Computed values

DFT (PBE) predicts that the titanium niobium silicide TiNbSi in No. 189 has a net magnetization of 0.00 μB/atom.
DFT (r2SCAN) gives intermetallic Fe8Ir3Al in No. 44 a net magnetization of 2.06 μB/atom.
DFT (r2SCAN) predicts that intermetallic TiMnPd2 in No. 139 has a net magnetization of 0.00 μB/atom.
vdW-DF3-opt2 gives the barium copper scandium selenide BaCuScSe3 in No. 12 a net magnetization of 0.00 μB/atom.
DFT (r2SCAN) gives La3Mg2SbO9 in P-3c1 a net magnetization of 0.00 μB/atom.
hybrid DFT (HSE06) gives HeCoF3 in I4/mcm a net magnetization of 0.00 μB/atom.
hybrid DFT (HSE06) predicts that BeMn2O4 in Pnma has a net magnetization of 0.57 μB/atom.
r²SCAN+D4 predicts that La(OH)3 (lanthanum hydroxide) in No. 31 has a net magnetization of 0.00 μB/atom.
DFT (r2SCAN) predicts that the barium iridium hydride Ba2IrH5 in No. 9 has a net magnetization of 0.00 μB/atom.
DFT (r2SCAN) gives CaRe2Si2 in I4/mmm a net magnetization of 0.00 μB/atom.
DFT (r2SCAN) predicts that LiNdS2 in C2/m (remark: 4f moments left out) has a net magnetization of 0.00 μB/atom.
DFT (r2SCAN) predicts that Ba3Cu2Mn4S8 in C2/m has a net magnetization of 0.00 μB/atom.
DFT (r2SCAN) gives intermetallic Pr3Lu2Au4 in No. 193 (remark: 4f moments left out) a net magnetization of 0.00 μB/atom.
DFT (r2SCAN) predicts that the sodium bismuth tin sulfide NaBiSnS4 in No. 13 has a net magnetization of 0.00 μB/atom.
r²SCAN+U predicts that the strontium iron ruthenium oxide Sr3FeRuO7 in No. 107 has a net magnetization of 0.00 μB/atom.
r²SCAN+rVV10 gives Ca2Mn3O8 in R-3m (remark: the magnetic order is undecided) a net magnetization of 0.69 μB/atom.
r²SCAN0 gives CsBF4 (cesium tetrafluoroborate) in No. 216 a net magnetization of 0.00 μB/atom.
DFT (r2SCAN) predicts that H1 O4 Sr3 V1 in No. 47 has a net magnetization of 0.00 μB/atom.
DFT (r2SCAN) predicts that KNaTi2O5 in Cm has a net magnetization of 0.00 μB/atom.
DFT (r2SCAN) gives the cesium potassium tin fluoride CsKSn2F6 in No. 225 a net magnetization of 0.00 μB/atom.
DFT (PBE) gives Rb2Zn3S4 in Ibam a net magnetization of 0.00 μB/atom.
DFT (r2SCAN) gives intermetallic RbLi2Au2 in No. 139 a net magnetization of 0.00 μB/atom.
DFT (r2SCAN) predicts that I1 O6 Sr1 Tl1 in No. 188 has a net magnetization of 0.00 μB/atom.
DFT (r2SCAN) gives the strontium calcium nitride SrCa2N2 in No. 164 a net magnetization of 0.00 μB/atom.